DFT results

Calculations on As on N's site next to a vacancy of Ga in wurtzite GaN (P63mc) (charge -2, spin 1/2, about Cs symmetry, nucleus: Ga with 4 N at 1.94 to 1.95 Å, 5.41 Å from the atom with the most spin, mean of 2 alike) with hybrid DFT (HSE06) (remark: the isotropic part lacks core polarization) yield an A_iso(⁶⁹Ga) of 13.1 MHz and an axial hyperfine coupling constant b of ⁶⁹Ga (with A∥ = a + 2b) of 1.42 MHz. With HSE06-D3(BJ)//r2SCAN+rVV10, we obtain for the reaction In* + 2 Zn(CH3)2(g) → [2 Zn in In's place, with 1 CH3 adsorbed]* + In(CH3)3(g) at a top In atom (originally bonded to 5 O) on bare bixbyite-type In2O3(111) (1.78 nm² surface cell) (remark: not checked against measurements; a state may be metastable) a conversion-step reaction energy (negative = exothermic) of -0.51 eV. Calculations on an isolated N⁰–Ti⁰ atom pair (lowest-lying state found, unrestricted orbitals) with scalar-relativistic MP2 (remark: unlike r2SCAN's) yield a number of spin-up minus spin-down electrons with the atoms 0.45 Å apart of 1 and a number of spin-up minus spin-down electrons with the atoms 0.8 Å apart of 1. With harmonic transition-state theory on r2SCAN+rVV10//rev-vdW-DF2, we obtain for the reaction Ir(EtCp)(cod)* → Ir(cyclo[CH2CH2CHCHCH2CHCHCH])(EtCp)* + H* on Al/Ir-terminated IrAl(110) (cod: 1,5-cyclooctadiene) (remark: the same calculation in rev-vdW-DF2 missed its lab check on barriers) a log₁₀ of the forward rate constant kf (s⁻¹) at 200 °C of 9.5, a log₁₀ of the forward rate constant kf (s⁻¹) at 300 °C of 10.1, a log₁₀ of the forward rate constant kf (s⁻¹) at 400 °C of 10.6, a log10(k_rev/s⁻¹) at 300 °C, per site at unit coverages of -6.1 and a log10 of the reactive sticking coefficient at 300 °C of 0.0. Calculations on free-standing HfO2(111) (rhombohedral R3 parent phase, thickness of 5 cation layers) (indexed on a 5.1 × 5.1 × 5.1 Å cell, in-plane lattice relaxed, with areas as cut, bare, faces named by its polarization as cut) with r2SCAN+rVV10 (remark: not checked against measurements; the film left that phase as it relaxed, and what it became depends on the search) yield a mean M–(μ_2-O) bond distance on the face with negative bound charge of 1.98 angstrom, an average net Bader charge of O with 2 cation neighbors at the P− surface of -1.25 e, a mean M–(μ_3-O) bond distance on the face with negative bound charge of 2.12 angstrom, an average net Bader charge of O with 3 cation neighbors at the P− surface of -1.33 e, a mean M–(μ_4-O) bond distance on the face with negative bound charge of 2.18 angstrom and an average net Bader charge of O with 4 cation neighbors at the P− surface of -1.33 e. Calculations on an O dangling bond (backed by three Hf) near the interface of amorphous HfO2 on monolayer WS2 (1.9 Å into the amorphous HfO2 from interface 1) with HSE06+D3(BJ) (remark: one site in one model; shallow levels aren't counted) yield a charge state stable throughout the bandgap of single-layer WS2 of -1 e. With hybrid DFT (HSE06), we obtain for BiBa2 (I4/mmm) (r2SCAN-relaxed structure) (remark: without dispersion, so weakly bound layers or chains may lie too far apart) a resistivity–mean free path product for transport along a, constant-λ approximation of 44.6 ×10⁻¹⁶ Ω m², a ρλ along the c axis at constant λ of 682 ×10⁻¹⁶ Ω m² and a ρ×λ figure of merit (constant mean free path, from the isotropic average of the conductivity tensor) of 64.8 ×10⁻¹⁶ Ω m². With rev-vdW-DF2//r2SCAN+rVV10, we obtain for HCl adsorbed on fluorinated hexagonal La2O3(0001), with 15.0 F per nm² (adsorbed without dissociation, 0.83/nm²) (remark: not checked against measurements; one of several forms of this termination; the surface is metastable, as it has a lower form; at best metastable, as a reacted form is lower in r2SCAN+rVV10) an electronic adsorption energy ΔE_ads, exothermic negative of -0.35 eV. With ωB97M-V//ωB97X-D3(BJ), we obtain for the gas-phase dissociation AlMe(nBu)⁺ → AlMe⁺ + nBu (remark: not checked against measurements) an energy change on dissociation at 0 K of 3.82 eV. With DFT (r2SCAN), we obtain for polar o-Hf0.5Zr0.5O2 co-doped with cation-site Gd (3.12%) and anion-site F (1.56%) (σ = 0, single SQS configuration, Zr16Hf15GdO63F) (remark: not checked against measurements) a mean optical dielectric constant of 4.83. With rev-vdW-DF2//r2SCAN+rVV10, we obtain for RuO4 adsorbed on H-terminated Si(100)-(2×1) with one H per dimer atom (adsorbed without dissociation, 0.85/nm²) (remark: not checked against measurements; the gap nearly closes, so it's sensitive to the cell and method; at best metastable, as a reacted form is lower in r2SCAN+rVV10; a bond of the surface opens) an electronic adsorption energy ΔE_ads, exothermic negative of -2.94 eV. Calculations on a wurtzite-phase Al0.67Sc0.33N(0001) layer between two molybdenum (110) contacts held at the same potential (8 cation planes thick, ordered alloy with zigzag chains of the rarer cation, bcc Mo strained to fit the film, abrupt single-domain model, with 2/3 N added for each outermost cation at its top interface, polarized toward the top interface) with LDA on r2SCAN+rVV10 geometries (remark: not checked against measurements) yield an Ez in the film (+z along the out-of-plane polarization) of 3.0 MV/cm.